- TiGe (F-43m), on the lattice of SnGe: DFT-HSE06 computed smallest direct gap 0.940 eV
- rhombohedral potassium metaniobate (R3m, no. 160), +2% strain along the [11-20] axis, no transverse cell relaxation: HSE06@PBE computed smallest direct gap 4.969 eV